{"compound": "RbCO3", "space_group": "R-3c", "system": "-1.2% biaxial strain in the (11-20) plane", "method": "PET-OMat-S (machine-learned potential)", "remark": "doubtful: the result may have an error that comes from the set-up or the analysis; without LO-TO splitting", "ω_max(Γ) [1/cm]": 1371}
{"compound": "Ba2PbSnO6", "space_group": "C2/m, #12", "method": "r²SCAN", "remark": "without LO-TO splitting", "ω_max(Γ) [1/cm]": 691}